Calculated properties

At the r2SCAN+rVV10 level, orthorhombic antipolar ZrO₂ (space group No. 61, Pbca) containing indium on 6.25% and niobium on 6.25% of its cation sites (stress-free, one quasi-random Zr28In2Nb2O64 cell) (remark: not checked against measurements) shows a smallest pseudocubic lattice constant of 5.025 Å, an intermediate pseudocubic lattice parameter of 5.080 Å and a longest pseudocubic lattice constant of 5.253 Å.
According to r²SCAN, P42/nmc-phase ZrO₂ whose cation sites are 6.25% Al and whose O sites are 1.56% vacant, the vacancies compensating the dopant (clamped to the polar phase's (111) plane at -3% biaxial strain, in its own lowest orientation, one quasi-random Zr30Al2O63 cell) (remark: not checked against measurements) has a smallest pseudocubic lattice constant of 5.068 Å, an intermediate pseudocubic lattice parameter of 5.078 Å and a longest pseudocubic lattice constant of 5.272 Å.
According to PBEsol, P42/nmc-phase ZrO₂ whose cation sites are 3.12% Ca and whose O sites are 1.56% vacant, the vacancies compensating the dopant (clamped to the polar phase's (111) plane at -2% biaxial strain, in its own lowest orientation, one quasi-random Zr31CaO63 cell) (remark: not checked against measurements) has a smallest pseudocubic lattice constant of 5.067 Å, an intermediate pseudocubic lattice parameter of 5.067 Å and a longest pseudocubic lattice constant of 5.173 Å.
According to HSE06, monoclinic (P21/c) HfO2 with Tm on 12.5% of the cation sites and compensating vacancies on 3.12% of the O sites (stress-free, one quasi-random Hf28Tm4O62 cell) (remark: not checked against measurements) has a smallest pseudocubic lattice constant of 5.169 Å, an intermediate pseudocubic lattice parameter of 5.194 Å and a longest pseudocubic lattice constant of 5.324 Å.
At the LDA level, P42/nmc-phase Hf₀.₅Zr₀.₅O₂ whose cation sites are 12.5% Y and whose O sites are 3.12% vacant, the vacancies compensating the dopant (clamped to the polar phase's (001) plane at -2% biaxial strain, in its own lowest orientation, one quasi-random Hf14Zr14Y4O62 cell) (remark: not checked against measurements) shows a smallest pseudocubic lattice constant of 4.935 Å, an intermediate pseudocubic lattice parameter of 5.091 Å and a longest pseudocubic lattice constant of 5.110 Å.
At the LDA level, P42/nmc-phase HfO₂ whose cation sites are 6.25% Ca and whose O sites are 3.12% vacant, the vacancies compensating the dopant (clamped to the polar phase's (001) plane at +2% biaxial strain, in its own lowest orientation, one quasi-random Hf30Ca2O62 cell) (remark: not checked against measurements; the tetragonal cell is distorted, and is tetragonal only on average) shows a smallest pseudocubic lattice constant of 4.973 Å, an intermediate pseudocubic lattice parameter of 5.080 Å and a longest pseudocubic lattice constant of 5.294 Å.
At the r2SCAN+rVV10 level, nonpolar orthorhombic Pbcn HfO₂ co-doped with 12.5% Y on the cation sublattice and 6.25% F on the anion sublattice (stress-free, one quasi-random Hf28Y4O60F4 cell) (remark: not checked against measurements) shows a smallest pseudocubic lattice constant of 4.999 Å, an intermediate pseudocubic lattice parameter of 5.203 Å and a longest pseudocubic lattice constant of 5.627 Å.
According to HSE06, monoclinic (P21/c) HfO2 with Dy on 6.25% of the cation sites and compensating vacancies on 1.56% of the O sites (stress-free, one quasi-random Hf30Dy2O63 cell) (remark: not checked against measurements) has a smallest pseudocubic lattice constant of 5.162 Å, an intermediate pseudocubic lattice parameter of 5.186 Å and a longest pseudocubic lattice constant of 5.326 Å.
At the PBEsol level, antipolar orthorhombic Pbca ZrO₂ with an erbium cation fraction of 18.8% and a compensating oxygen-vacancy concentration of 4.69% of O sites (stress-free, one quasi-random Zr26Er6O61 cell) (remark: not checked against measurements; the antipolar phase is strongly distorted; a more distorted form of the stress-free antipolar phase is lower) shows a smallest pseudocubic lattice constant of 5.086 Å, an intermediate pseudocubic lattice parameter of 5.143 Å and a longest pseudocubic lattice constant of 5.237 Å.
According to PBEsol, the nonpolar orthorhombic Pbcn polymorph of HfO₂ at an Sm cation fraction of 6.25% and a compensating O-vacancy site fraction of 1.56% (stress-free, one quasi-random Hf30Sm2O63 cell) (remark: not checked against measurements) has a smallest pseudocubic lattice constant of 4.979 Å, an intermediate pseudocubic lattice parameter of 5.202 Å and a longest pseudocubic lattice constant of 5.653 Å.
According to PBEsol, monoclinic (P21/c) ZrO2 with Y on 12.5% of the cation sites and Mo on 6.25% of the cation sites (stress-free, one quasi-random Zr26Y4Mo2O64 cell) (remark: not checked against measurements) has a smallest pseudocubic lattice constant of 5.150 Å, an intermediate pseudocubic lattice parameter of 5.233 Å and a longest pseudocubic lattice constant of 5.300 Å.
According to PBEsol, 3.12 cat.% La + 3.12 cat.% Al co-doped tetragonal Hf₀.₅Zr₀.₅O₂ (P42/nmc) with compensating O vacancies on 1.56% of O sites (stress-free, one quasi-random Hf15Zr15LaAlO63 cell) (remark: not checked against measurements; the tetragonal cell is distorted, and is tetragonal only on average) has a smallest pseudocubic lattice constant of 5.083 Å, an intermediate pseudocubic lattice parameter of 5.103 Å and a longest pseudocubic lattice constant of 5.118 Å.
At the r²SCAN level, non-polar orthorhombic (Pbcn) HfO2 with Ba on 3.12% of the cation sites and compensating vacancies on 1.56% of the O sites (clamped to the polar phase's (001) plane at -2% biaxial strain, in its own lowest orientation, one quasi-random Hf31BaO63 cell) (remark: not checked against measurements) shows a smallest pseudocubic lattice constant of 4.932 Å, an intermediate pseudocubic lattice parameter of 5.164 Å and a longest pseudocubic lattice constant of 5.757 Å.
According to r2SCAN+rVV10, HfO₂ with the monoclinic P21/c structure and dual cation substitution by Gd (12.5%) and Ta (12.5%) (stress-free, one quasi-random Hf24Gd4Ta4O64 cell) (remark: not checked against measurements) has a smallest pseudocubic lattice constant of 5.112 Å, an intermediate pseudocubic lattice parameter of 5.227 Å and a longest pseudocubic lattice constant of 5.264 Å.
According to HSE06, tetragonal (P42/nmc) ZrO₂ co-doped with 6.25 at.% Y and 6.25 at.% Ta (cation basis) (stress-free, one quasi-random Zr28Y2Ta2O64 cell) (remark: not checked against measurements) has a smallest pseudocubic lattice constant of 5.085 Å, an intermediate pseudocubic lattice parameter of 5.092 Å and a longest pseudocubic lattice constant of 5.216 Å.
According to r2SCAN+rVV10, monoclinic (P21/c) ZrO2 with Sr on 6.25% of the cation sites and compensating vacancies on 3.12% of the O sites (clamped to the polar phase's (001) plane at 0% biaxial strain, in its own lowest orientation, one quasi-random Zr30Sr2O62 cell) (remark: not checked against measurements) has a smallest pseudocubic lattice constant of 5.067 Å, an intermediate pseudocubic lattice parameter of 5.293 Å and a longest pseudocubic lattice constant of 5.313 Å.
According to r²SCAN, Ge-doped antipolar orthorhombic Pbca ZrO₂ with 9.38% of the cation sites occupied by Ge (stress-free, one quasi-random Zr29Ge3O64 cell) (remark: not checked against measurements) has a smallest pseudocubic lattice constant of 5.026 Å, an intermediate pseudocubic lattice parameter of 5.087 Å and a longest pseudocubic lattice constant of 5.235 Å.
At the r²SCAN level, polar orthorhombic (Pca21) ZrO₂ with Ba on 3.12% of the cation sites and compensating vacancies on 1.56% of the O sites (clamped to the polar phase's (001) plane at +1% biaxial strain, in its own lowest orientation, one quasi-random Zr31BaO63 cell) (remark: not checked against measurements) shows a smallest pseudocubic lattice constant of 5.057 Å, an intermediate pseudocubic lattice parameter of 5.125 Å and a longest pseudocubic lattice constant of 5.361 Å.
According to LDA, P42/nmc-phase ZrO₂ whose cation sites are 6.25% Ga and whose O sites are 1.56% vacant, the vacancies compensating the dopant (clamped to the polar phase's (111) plane at +1% biaxial strain, in its own lowest orientation, one quasi-random Zr30Ga2O63 cell) (remark: not checked against measurements) has a smallest pseudocubic lattice constant of 5.038 Å, an intermediate pseudocubic lattice parameter of 5.048 Å and a longest pseudocubic lattice constant of 5.143 Å.
According to LDA, baddeleyite-type (P21/c) ZrO₂ with 12.5% Ta substitution and 3.12% charge-compensating vacancies, both as a share of cation sites (stress-free, one quasi-random Zr27Ta4O64 cell) (remark: not checked against measurements) has a smallest pseudocubic lattice constant of 5.064 Å, an intermediate pseudocubic lattice parameter of 5.165 Å and a longest pseudocubic lattice constant of 5.213 Å.
According to PBEsol, orthorhombic antipolar Hf₀.₂₅Zr₀.₇₅O₂ (space group No. 61, Pbca) containing uncompensated oxygen vacancies on 4.69% of the O sublattice (stress-free, one quasi-random Zr24Hf8O61 cell) (remark: not checked against measurements) has a smallest pseudocubic lattice constant of 5.016 Å, an intermediate pseudocubic lattice parameter of 5.033 Å and a longest pseudocubic lattice constant of 5.240 Å.
According to r²SCAN, Ce-doped m-ZrO₂ (P21/c), 6.25 cat% Ce (clamped to the polar phase's (111) plane at +3% biaxial strain, in its own lowest orientation, one quasi-random Zr30Ce2O64 cell) (remark: not checked against measurements) has a smallest pseudocubic lattice constant of 5.040 Å, an intermediate pseudocubic lattice parameter of 5.203 Å and a longest pseudocubic lattice constant of 5.393 Å.
According to r2SCAN+rVV10, polar orthorhombic (Pca21) ZrO₂ with Sc on 6.25% of the cation sites and compensating vacancies on 1.56% of the O sites (clamped to the polar phase's (111) plane at +2% biaxial strain, in its own lowest orientation, one quasi-random Zr30Sc2O63 cell) (remark: not checked against measurements) has a smallest pseudocubic lattice constant of 5.096 Å, an intermediate pseudocubic lattice parameter of 5.130 Å and a longest pseudocubic lattice constant of 5.303 Å.
According to HSE06, 6.25 cat.% Y + 3.12 cat.% Ce co-doped tetragonal ZrO₂ (P42/nmc) with compensating O vacancies on 1.56% of O sites (stress-free, one quasi-random Zr29Y2CeO63 cell) (remark: not checked against measurements) has a smallest pseudocubic lattice constant of 5.104 Å, an intermediate pseudocubic lattice parameter of 5.113 Å and a longest pseudocubic lattice constant of 5.181 Å.
At the r2SCAN+rVV10 level, monoclinic P21/c ZrO₂ with 12.5% cation-site La doping and 3.12% of O sites vacant for charge compensation (clamped to the polar phase's (001) plane at -2% biaxial strain, in its own lowest orientation, one quasi-random Zr28La4O62 cell) (remark: not checked against measurements) shows a smallest pseudocubic lattice constant of 5.037 Å, an intermediate pseudocubic lattice parameter of 5.169 Å and a longest pseudocubic lattice constant of 5.461 Å.
At the PBEsol level, antipolar orthorhombic (Pbca) Hf0.5Zr0.5O2 with Si on 6.25% of the cation sites (stress-free, one quasi-random Hf15Zr15Si2O64 cell) (remark: not checked against measurements) shows a smallest pseudocubic lattice constant of 4.990 Å, an intermediate pseudocubic lattice parameter of 5.055 Å and a longest pseudocubic lattice constant of 5.193 Å.
According to r2SCAN+rVV10, m-phase Hf₀.₅Zr₀.₅O₂ (P21/c), uncompensated V_O site fraction 1.56% (stress-free, one quasi-random Hf16Zr16O63 cell) (remark: not checked against measurements) has a smallest pseudocubic lattice constant of 5.105 Å, an intermediate pseudocubic lattice parameter of 5.212 Å and a longest pseudocubic lattice constant of 5.260 Å.
According to HSE06, monoclinic (P21/c) HfO2 with Er on 6.25% of the cation sites and compensating vacancies on 1.56% of the O sites (stress-free, one quasi-random Hf30Er2O63 cell) (remark: not checked against measurements) has a smallest pseudocubic lattice constant of 5.159 Å, an intermediate pseudocubic lattice parameter of 5.184 Å and a longest pseudocubic lattice constant of 5.322 Å.
At the r2SCAN+rVV10 level, antipolar o-Hf₀.₅Zr₀.₅O₂ (Pbca) doped with 6.25 cat.% Sc and with F on 3.12% of the anion sites (stress-free, one quasi-random Hf15Zr15Sc2O62F2 cell) (remark: not checked against measurements) shows a smallest pseudocubic lattice constant of 5.011 Å, an intermediate pseudocubic lattice parameter of 5.071 Å and a longest pseudocubic lattice constant of 5.236 Å.
At the LDA level, polar orthorhombic (Pca21) ZrO₂ with Y on 6.25% of the cation sites and compensating vacancies on 1.56% of the O sites (clamped to the polar phase's (001) plane at 0% biaxial strain, in its own lowest orientation, one quasi-random Zr30Y2O63 cell) (remark: not checked against measurements) shows a smallest pseudocubic lattice constant of 5.032 Å, an intermediate pseudocubic lattice parameter of 5.060 Å and a longest pseudocubic lattice constant of 5.220 Å.
According to r²SCAN, monoclinic (P21/c) HfO2 with Sn on 3.12% of the cation sites and uncompensated vacancies on 3.12% of the O sites (stress-free, one quasi-random Hf31SnO62 cell) (remark: not checked against measurements) has a smallest pseudocubic lattice constant of 5.113 Å, an intermediate pseudocubic lattice parameter of 5.163 Å and a longest pseudocubic lattice constant of 5.312 Å.
At the r2SCAN+rVV10 level, P42/nmc-phase Hf₀.₅Zr₀.₅O₂ whose cation sites are 6.25% Y and whose O sites are 1.56% vacant, the vacancies compensating the dopant (clamped to the polar phase's (111) plane at +3% biaxial strain, in its own lowest orientation, one quasi-random Hf15Zr15Y2O63 cell) (remark: not checked against measurements; the tetragonal cell is distorted, and is tetragonal only on average) shows a smallest pseudocubic lattice constant of 5.130 Å, an intermediate pseudocubic lattice parameter of 5.138 Å and a longest pseudocubic lattice constant of 5.252 Å.